r²SCAN+SOC gives Pd5Cu4 (space group I4/mmm) (-2% (100) biaxial strain) a density of states within about 0.2 eV of the Fermi level of 0.695 states/eV per atom.